formula  symmetry  functional  result  expt.
K2MnTe2  Ibam  r2SCAN  ρ 3.54 g/cm³; E_hull (compound itself excluded from the hull) -39 meV atom⁻¹; crystal binding energy relative to isolated atoms 2.99 eV atom⁻¹  -
CuCrO2  R-3m  PBE+U  ρ 5.39 g/cm³  -
monoclinic MnTi₂Cl₆  C2/c  r2SCAN+U  ρ 2.76 g/cm³; E_hull (compound itself excluded from the hull) 63 meV atom⁻¹  -
trigonal Mn₆NiZnSn  P3m1  r2SCAN  ρ 7.19 g/cm³; E_hull (compound itself excluded from the hull) 29 meV atom⁻¹; crystal binding energy relative to isolated atoms 3.28 eV atom⁻¹; DOS at E_F 0.57 per eV per atom  -
Co3Si  P63/mmc  r2SCAN  ρ 8.03 g/cm³; E_hull (compound itself excluded from the hull) 96 meV atom⁻¹; crystal binding energy relative to isolated atoms 4.86 eV atom⁻¹; DOS at E_F 0.57 per eV per atom  -
SrCo3O4  I-42m  r2SCAN  ρ 5.59 g/cm³; E_hull (compound itself excluded from the hull) 116 meV atom⁻¹; crystal binding energy relative to isolated atoms 4.96 eV atom⁻¹  -
tetragonal Ba₂FeF₆  I4/mmm  r2SCAN+U  ρ 5.34 g/cm³; E_hull (compound itself excluded from the hull) 6 meV atom⁻¹  -
hexagonal Pr₂CBr  P6₃/mmc  r2SCAN  ρ 6.46 g/cm³; E_hull (compound itself excluded from the hull) -66 meV atom⁻¹; DOS at E_F 0.40 per eV per atom  -
tetragonal KCo₂S₂  I4/mmm  r2SCAN  ρ 3.98 g/cm³; E_hull (compound itself excluded from the hull) 17 meV atom⁻¹; crystal binding energy relative to isolated atoms 3.98 eV atom⁻¹; DOS at E_F 0.38 per eV per atom  -
tetragonal MnBiAsO  P4/nmm  r2SCAN+rVV10  ρ 8.21 g/cm³; E_hull (compound itself excluded from the hull) 263 meV atom⁻¹; crystal binding energy relative to isolated atoms 3.72 eV atom⁻¹  -
Be2CoS3  I-4m2  r2SCAN  ρ 3.07 g/cm³; E_hull (compound itself excluded from the hull) 30 meV atom⁻¹; crystal binding energy relative to isolated atoms 4.49 eV atom⁻¹  -
tetragonal NiFeN  P4/mmm  r2SCAN  ρ 7.31 g/cm³; E_hull (compound itself excluded from the hull) 92 meV atom⁻¹; crystal binding energy relative to isolated atoms 4.73 eV atom⁻¹; DOS at E_F 0.58 per eV per atom  -
cubic perovskite KMnCl₃  -  r2SCAN+U  ρ 2.62 g/cm³; E_hull (compound itself excluded from the hull) 22 meV atom⁻¹  KMnCl3 (tetragonal perovskite): density 2.67 g/cm³ (flotation in toluene)
LiSrFeAs2  P3m1  r2SCAN  ρ 4.49 g/cm³; E_hull (compound itself excluded from the hull) 102 meV atom⁻¹; crystal binding energy relative to isolated atoms 3.47 eV atom⁻¹  -
cubic TiFeCo₂  Fm-3m  r2SCAN  ρ 7.46 g/cm³; E_hull (compound itself excluded from the hull) 7 meV atom⁻¹; crystal binding energy relative to isolated atoms 5.01 eV atom⁻¹; DOS at E_F 0.46 per eV per atom  -
tetragonal MnNiZn  I4mm  r2SCAN  ρ 7.81 g/cm³; E_hull (compound itself excluded from the hull) 19 meV atom⁻¹; crystal binding energy relative to isolated atoms 3.33 eV atom⁻¹; DOS at E_F 0.46 per eV per atom  -
tetragonal CsMnCl₄  P4/mmm  r2SCAN+U+rVV10  ρ 3.09 g/cm³; E_hull (compound itself excluded from the hull) 94 meV atom⁻¹; DOS at E_F 0.10 per eV per atom  -
tetragonal KBa₂SbO  P4/mmm  r2SCAN+rVV10  ρ 4.96 g/cm³; E_hull (compound itself excluded from the hull) -7 meV atom⁻¹; crystal binding energy relative to isolated atoms 3.96 eV atom⁻¹  -
Co3Al  Fm-3m  r2SCAN  ρ 7.48 g/cm³; E_hull (compound itself excluded from the hull) 42 meV atom⁻¹; crystal binding energy relative to isolated atoms 4.67 eV atom⁻¹; DOS at E_F 0.71 per eV per atom  -
HfOs  Pm-3m  r2SCAN  ρ 17.93 g/cm³; E_hull (compound itself excluded from the hull) -236 meV atom⁻¹; crystal binding energy relative to isolated atoms 8.01 eV atom⁻¹; DOS at E_F 0.13 per eV per atom  -
tetragonal Zn₂Co₃Se₅  I-4m2  r2SCAN  ρ 5.35 g/cm³; crystal binding energy relative to isolated atoms 3.49 eV atom⁻¹  -
tetragonal ThFe₂Ge₂  I4/mmm  r2SCAN  ρ 9.12 g/cm³; crystal binding energy relative to isolated atoms 5.03 eV atom⁻¹; DOS at E_F 0.39 per eV per atom  -
Ag6Mo2O7ClF3  P3m1  r2SCAN  ρ 6.11 g/cm³; E_hull (compound itself excluded from the hull) -14 meV atom⁻¹; crystal binding energy relative to isolated atoms 4.15 eV atom⁻¹  -
tetragonal CrO  P4/mmm  r2SCAN  ρ 4.63 g/cm³; E_hull (compound itself excluded from the hull) 270 meV atom⁻¹; crystal binding energy relative to isolated atoms 4.91 eV atom⁻¹  -
tetragonal MnNi₅Sb₂  P4/nmm  PBE  ρ 8.80 g/cm³; E_hull (compound itself excluded from the hull) 36 meV atom⁻¹; crystal binding energy relative to isolated atoms 4.28 eV atom⁻¹; DOS at E_F 0.66 per eV per atom  -
B3 LiCl  -  r2SCAN  ρ 1.72 g/cm³; E_hull (compound itself excluded from the hull) 6 meV atom⁻¹; crystal binding energy relative to isolated atoms 3.50 eV atom⁻¹  LiCl (Fm-3m): density 2.1 g/cm³ (298 K), cohesive energy 689.66 kJ/mol (298 K)
CsCl-type CoSi  -  r2SCAN  ρ 6.85 g/cm³; E_hull (compound itself excluded from the hull) 154 meV atom⁻¹; crystal binding energy relative to isolated atoms 5.02 eV atom⁻¹; DOS at E_F 0.29 per eV per atom  CoSi (cubic, P213): density 6.65 g/cm³
trigonal SrMnFeAs₂  P-3m1  r2SCAN  ρ 5.24 g/cm³; E_hull (compound itself excluded from the hull) 63 meV atom⁻¹; crystal binding energy relative to isolated atoms 3.81 eV atom⁻¹  -
hexagonal ordered MnAs₀.₂₅P₀.₇₅  P-6m2  r2SCAN  ρ 5.18 g/cm³; E_hull (compound itself excluded from the hull) 156 meV atom⁻¹; crystal binding energy relative to isolated atoms 3.62 eV atom⁻¹; DOS at E_F 0.26 per eV per atom  -
tetragonal LaCoO₂F  P4/mmm  r2SCAN  ρ 6.77 g/cm³; E_hull (compound itself excluded from the hull) 323 meV atom⁻¹; crystal binding energy relative to isolated atoms 5.69 eV atom⁻¹  -
hexagonal ordered MnAs₀.₅P₀.₅  P-6m2  r2SCAN  ρ 5.74 g/cm³; E_hull (compound itself excluded from the hull) 17 meV atom⁻¹; crystal binding energy relative to isolated atoms 3.66 eV atom⁻¹; DOS at E_F 0.44 per eV per atom  -
monoclinic Mg₄NCl₅  C2/c  r2SCAN+U  ρ 2.57 g/cm³  -